Calculations on C substituting for O in BaLaO (space group P4/nmm) (1 in 8) with DFT-r2SCAN yield a ΔE_sub of 5.80 eV. Calculations on substitutional Co on the Ni site (Co_Ni) (site 1 of 2) in tetragonal Ni2CuAl (space group I-4m2) (site fraction 1/16) with MACE-MPA-0 (machine-learned potential) yield a ΔE_sub of 0.49 eV. With DFT-HSE06, we obtain for substitutional Ge on the Sn site (Ge_Sn) (site 1 of 2) in orthorhombic MgSnO2 (space group Pmm2) (site fraction 1/6) (remark: doubtful: it includes the strain energy of another functional's geometry) a ΔE_sub of 0.46 eV. Calculations on substitutional Bi on the Ge site (Bi_Ge) in trigonal tantalum digermanide (space group P3212) (site fraction 1/18) with DFT-r2SCAN yield a ΔE_sub of 2.18 eV. With DFT-PBEsol, we obtain for Zn substituting for Au (next to 5 Au, 4 Sc and 1 V) in ScVAu4 (space group P4/mmm) (1 in 16) a ΔE_sub of 0.59 eV. Calculations on substitutional Cu on the Zn site (Cu_Zn) (site 2 of 5) in triclinic Cd2Zn5Te7 (space group P1) (site fraction 1/10) with DFT-r2SCAN yield a ΔE_sub of 1.32 eV. With DFT-r2SCAN, we obtain for substitutional Ca on the Mg site (Ca_Mg) in rhombohedral MgGd3O (space group R-3m) (site fraction 1/6) a ΔE_sub of 1.20 eV. With rVV10, we obtain for substitutional Cd on the Mg site (Cd_Mg) in tetragonal MgHfIr2 (space group P4/mmm) (site fraction 1/8) (remark: doubtful: it includes the strain energy of another functional's geometry) a ΔE_sub of 1.20 eV. With DFT-HSE06, we obtain for substitutional Sn on the W site (Sn_W) (site 2 of 3) in orthorhombic TaW3N4 (space group Pmm2) (site fraction 1/12) (remark: doubtful: the cell isn't fully relaxed) a ΔE_sub of 2.45 eV. Calculations on substitutional P on the Se site (P_Se) (site 2 of 5) in monoclinic Cd7ZnSe5Te3 (space group Pm) (site fraction 1/10) with DFT (LDA) (remark: doubtful: it includes the strain energy of another functional's geometry) yield a ΔE_sub of 1.74 eV. With DFT-r2SCAN, we obtain for Ga substituting for B in AgBC4N4 (space group P-43m) (1 in 4) a ΔE_sub of 1.09 eV. Calculations on substitutional Hg on the Al site (Hg_Al) (site 2 of 2) in D022 niobium trialuminide (site fraction 1/27) with DFT-r2SCAN yield a ΔE_sub of 1.38 eV. With r²SCAN+rVV10, we obtain for substitutional Y on the Sb site (Y_Sb) in rhombohedral SnSb2Te4 (space group R-3m) (site fraction 1/8) a ΔE_sub of -3.70 eV. Calculations on substitutional As on the S site (As_S) (site 2 of 5) in monoclinic Hf2Sn2S5Se3 (space group Pm) (site fraction 1/10) with PET-OMat-S+D3(BJ) (machine-learned potential) yield a ΔE_sub of 2.80 eV. Calculations on substitutional Si on the Al site (Si_Al) (site 1 of 3) in trigonal InGa4Al3Se8 (space group P3m1) (site fraction 1/12) with r²SCAN+D3(BJ) yield a ΔE_sub of 2.42 eV. With PET-OMat-S (machine-learned potential), we obtain for substitutional Sb on the P site (Sb_P) in orthorhombic BaAu2P4 (space group Fddd) (site fraction 1/16) a ΔE_sub of 0.55 eV.